Simulation summary

r2SCAN+rVV10 gives TiKCsSe3 (C2/m) an electron mass (along b) of 1.4 m_e and an electron mass (at 4° from the normal to the ab plane) of 25 m_e.
r2SCAN meta-GGA predicts that CuCa2LiN2 (P42/mnm) has an electron mass (in the ab plane) of 0.59 m_e and an electron mass (along c) of 11 m_e.
r2SCAN+U gives CaAgNiF6 (C2/c) an electron mass (at 27° from [101]) of 1.2 m_e, an electron mass (at 2° from [10−1]) of 4.4 m_e and an electron mass (along b) of 30 m_e.
r2SCAN+rVV10 predicts that C13H17NOS (P-1) has an electron mass (at 9° from a) of 1.6 m_e and an electron mass (at 13° from the normal to the ac plane) of 3.8 m_e.
r2SCAN+U+rVV10 predicts that SnTiNaCl6 (C2/c) has an electron mass (at 12° from the normal to the bc plane) of 6.3 m_e, an electron mass (at 12° from c) of 23 m_e and an electron mass (along b) of 42 m_e.
r2SCAN+rVV10 gives C2H8Cl2N4O2Zn (P-1) an electron mass (at 15° from [1−1−1]) of 0.60 m_e, an electron mass (at 24° from a) of 0.66 m_e and an electron mass (at 26° from b) of 0.80 m_e.
r2SCAN+U predicts that beta-FeNaO2 has an electron mass (along c) of 8.7 m_e, an electron mass (along b) of 21 m_e and an electron mass (along a) of 32 m_e.
r2SCAN meta-GGA gives Zn3B7O13F boracite an electron mass (in the ab plane) of 0.65 m_e and an electron mass (along c) of 0.77 m_e.
r2SCAN+rVV10 predicts that HgP (R-3m) has an electron mass (in the ab plane) of 0.10 m_e and an electron mass (along c) of 0.22 m_e.
r2SCAN meta-GGA predicts that SbP2O7 (Pna21) has an electron mass (along a) of 1.4 m_e, an electron mass (along b) of 1.4 m_e and an electron mass (along c) of 2.1 m_e.
r2SCAN+U predicts that beta-BaV2P4O14 has an electron mass (at 2° from a) of 7.6 m_e.
r2SCAN meta-GGA predicts that ZnMnRbH6 (P-6m2) has an electron mass (in the ab plane) of 1.3 m_e.